Calculated properties

Ta2NbIn in P4/mmm | DFT (r2SCAN) | Nb quadrupolar coupling constant CQ (absolute value): 33.3 MHz | highest nuclear quadrupole resonance frequency of niobium: 5.55 MHz | electric field gradient Vzz at In: 3.74 ×10²¹ V/m² | EFG asymmetry parameter η at the In site: 0.00 | In quadrupolar coupling constant CQ (absolute value): 69.8 MHz | highest nuclear quadrupole resonance frequency of indium: 11.6 MHz
VMoSe4 in P-6m2, No. 187 | r2SCAN+rVV10 | Mo quadrupolar coupling constant CQ (absolute value): 3.87 MHz | highest nuclear quadrupole resonance frequency of molybdenum: 1.16 MHz
Ba2PtCu6Ga in R-3m, No. 166 | DFT (r2SCAN) | Cu quadrupolar coupling constant CQ (absolute value): 30.3 MHz | highest nuclear quadrupole resonance frequency of copper: 15.7 MHz | electric field gradient Vzz at Ga: 7.32 ×10²¹ V/m² | EFG asymmetry parameter η at the Ga site: 0.00 | Ga quadrupolar coupling constant CQ (absolute value): 30.3 MHz | highest nuclear quadrupole resonance frequency of gallium: 15.1 MHz
Ba2ReO5(OH) in Cm, No. 8 | DFT (r2SCAN) | Re quadrupolar coupling constant CQ (absolute value): 2046 MHz | highest nuclear quadrupole resonance frequency of rhenium: 612 MHz | electric field gradient Vzz at H: 4.07 ×10²¹ V/m² | EFG asymmetry parameter η at the H site: 0.01 | H quadrupolar coupling constant CQ (absolute value): 0.281 MHz | highest nuclear quadrupole resonance frequency of hydrogen: 0.212 MHz
RbGeI2Br in Cm, No. 8 | r2SCAN+rVV10 | Ge quadrupolar coupling constant CQ (absolute value): 9.74 MHz | highest nuclear quadrupole resonance frequency of germanium: 1.62 MHz | electric field gradient Vzz at I: 43.5 ×10²¹ V/m² | EFG asymmetry parameter η at the I site: 0.02 | I quadrupolar coupling constant CQ (absolute value): 724 MHz | highest nuclear quadrupole resonance frequency of iodine: 217 MHz
TiTaSn in I4/mmm | DFT (r2SCAN) | Ta quadrupolar coupling constant CQ (absolute value): 1249 MHz | highest nuclear quadrupole resonance frequency of tantalum: 264 MHz | electric field gradient Vzz at Sn: -4.84 ×10²¹ V/m² | EFG asymmetry parameter η at the Sn site: 0.00
IOCl in P21/c, No. 14 | r2SCAN+rVV10 | Cl quadrupolar coupling constant CQ (absolute value): 40.0 MHz | highest nuclear quadrupole resonance frequency of chlorine: 20.4 MHz | electric field gradient Vzz at O: 17.8 ×10²¹ V/m² | EFG asymmetry parameter η at the O site: 0.44 | O quadrupolar coupling constant CQ (absolute value): 11.0 MHz | highest nuclear quadrupole resonance frequency of oxygen: 3.18 MHz
CaPd2As in Pnma | DFT (r2SCAN) | As quadrupolar coupling constant CQ (absolute value): 55.2 MHz | highest nuclear quadrupole resonance frequency of arsenic: 31.8 MHz
LaBiTe in Pnma, No. 62 | r2SCAN+rVV10 | Bi quadrupolar coupling constant CQ (absolute value): 947 MHz | highest nuclear quadrupole resonance frequency of bismuth: 158 MHz | electric field gradient Vzz at Te: -2.73 ×10²¹ V/m² | EFG asymmetry parameter η at the Te site: 0.55
NbPd2Pt4 in C2/m, No. 12 | DFT (r2SCAN) | Pd quadrupolar coupling constant CQ (absolute value): 62.7 MHz | highest nuclear quadrupole resonance frequency of palladium: 16.8 MHz
MgNiRh4Ga2 in P4/mmm, No. 123 | DFT (r2SCAN) | Ni quadrupolar coupling constant CQ (absolute value): 6.91 MHz | highest nuclear quadrupole resonance frequency of nickel: 3.45 MHz | electric field gradient Vzz at Rh: 1.07 ×10²¹ V/m² | EFG asymmetry parameter η at the Rh site: 0.52
Ti8BiSb2 in C2/m | DFT (r2SCAN) | Sb quadrupolar coupling constant CQ (absolute value): 65.4 MHz | highest nuclear quadrupole resonance frequency of antimony: 19.5 MHz
Co2NiPt9 in P4/mmm | DFT (r2SCAN) | Ni quadrupolar coupling constant CQ (absolute value): 22.8 MHz | highest nuclear quadrupole resonance frequency of nickel: 11.4 MHz
Ce3Sb2N2 in C2/m, No. 12 | DFT (r2SCAN) | N quadrupolar coupling constant CQ (absolute value): 0.215 MHz | highest nuclear quadrupole resonance frequency of nitrogen: 0.185 MHz
CeRu2B2 in Fddd, No. 70 | DFT (r2SCAN) | B quadrupolar coupling constant CQ (absolute value): 1.03 MHz | highest nuclear quadrupole resonance frequency of boron: 0.563 MHz
Sc3TiCo2 in Cmcm, No. 63 | DFT (r2SCAN) | Co quadrupolar coupling constant CQ (absolute value): 48.7 MHz | highest nuclear quadrupole resonance frequency of cobalt: 10.4 MHz